Calculated properties

α-MgCl2 (R-3m)
functional: PBE+D3(BJ)
lowest optical-branch frequency at the BZ center (negative for an imaginary mode): 157.0 cm^-1
average electronic part of the relative permittivity: 2.871
isotropically averaged refractive index n(λ → ∞): 1.694
linear birefringence (e-ray index minus o-ray index): -0.077
observed: refractive index 1.675 (at 589 nm)

TiRuNiSi2 (#119)
functional: PET-OMat-S (machine-learned potential)
lowest optical-branch frequency at the BZ center (negative for an imaginary mode): 119.2 cm^-1

Nb2CAl MAX phase (P63/mmc)
functional: r2SCAN
lowest optical-branch frequency at the BZ center (negative for an imaginary mode): 85.04 cm^-1

Li2ClF (P4/mmm)
functional: PET-OMAD-S (machine-learned potential)
lowest optical-branch frequency at the BZ center (negative for an imaginary mode): -261.4 cm^-1